Simulation summary

Task: estimate the optB86b-vdW result for As3 Cu1 Ge1 Pb1 (space group P1, triclinic) (remark: doubtful: it includes the strain energy of another functional's geometry).
Answer: energy of mixing from CuGe2As3 and CuPb2As3 in the Cc structure 5.611 meV/atom